Calculated properties

We ran r²SCAN on VCr₄Ga (space group C2/m, no. 12) and found that its average QTAIM atomic volume of V is 11.9 Å3, its average QTAIM atomic volume of Cr is 13.1 Å3 and its average QTAIM atomic volume of Ga is 16.1 Å3.

When Nb₂W₆Mo₃ (space group C2/m, no. 12) is calculated with r²SCAN, the average QTAIM atomic volume of Nb is 14.6 Å3, the average QTAIM atomic volume of W is 16.9 Å3 and the average QTAIM atomic volume of Mo is 15.7 Å3.

We ran r²SCAN on SrP2 (space group P21/m) and found that its average QTAIM atomic volume of Sr is 18.5 Å3 and its average QTAIM atomic volume of P is 25.5 Å3.

We ran r²SCAN on NaBiWO₄(SeO₄) (space group I4̄, no. 82) and found that its average QTAIM atomic volume of Na is 8.4 Å3, its average QTAIM atomic volume of Bi is 16.6 Å3, its average QTAIM atomic volume of W is 10.2 Å3, its average QTAIM atomic volume of Se is 7.4 Å3 and its average QTAIM atomic volume of O is 14.2 Å3.

When Sr₂La₆Cu₃IrO₁₆ (space group C2/m, no. 12) is calculated with r²SCAN+U, the average QTAIM atomic volume of Sr is 16.1 Å3, the average QTAIM atomic volume of La is 18.2 Å3, the average QTAIM atomic volume of Cu is 8.4 Å3, the average QTAIM atomic volume of Ir is 11.7 Å3 and the average QTAIM atomic volume of O is 12.9 Å3.

When Sb₂AsP (space group Cm, no. 8) is calculated with r²SCAN+rVV10, the average QTAIM atomic volume of Sb is 26.8 Å3, the average QTAIM atomic volume of As is 26.2 Å3 and the average QTAIM atomic volume of P is 25.6 Å3.

When Rb₂B₂S₇ (space group C2/c, no. 15) is calculated with r²SCAN+rVV10, the average QTAIM atomic volume of Rb is 27.7 Å3, the average QTAIM atomic volume of B is 3.5 Å3 and the average QTAIM atomic volume of S is 28.4 Å3.

When CaZrPd₂ (space group P4/mmm, no. 123) is calculated with r²SCAN, the average QTAIM atomic volume of Ca is 14.5 Å3, the average QTAIM atomic volume of Zr is 14.0 Å3 and the average QTAIM atomic volume of Pd is 27.0 Å3.